DFT results

crystal & space group & case & theory & remark & density of states within about 0.4 eV of the Fermi level [states/eV per atom] \\
\hline
PdTi & P4/mmm, tetragonal & - & DFT-PBEsol & - & 1.134 \\
AlS$_2$Sn & R$\bar{3}$m, rhombohedral & neutral point defect $\mathrm{V_{Al}}$, 28-atom cell & HSE03 & doubtful: the average over energy may be far from the value at the Fermi level itself, and can even change the other way & 0.062 \\